DFT (PBE) predicts that a fluorine atom occupying an oxygen lattice site (F_O) (next to 2 Zr) in HfZrO4 (hafnium zirconium oxide) (space group P-4m2, tetragonal) (12.5% F-doped) (remark: doubtful) has a total magnetic moment per cell of 1 μ_B. HSEsol gives a copper atom occupying a tin lattice site (Cu_Sn) in SnPb3O4 (tin lead oxide) (space group I4mm, tetragonal) (1 in every 4 substituted) a calculated widest gap in the density of states around EF of 1.765 eV, a calculated energy separation between the highest filled and lowest empty states of 1.765 eV, a total magnetic moment per cell of 1 μ_B and a maximum atom-resolved spin moment of 0.694 μ_B.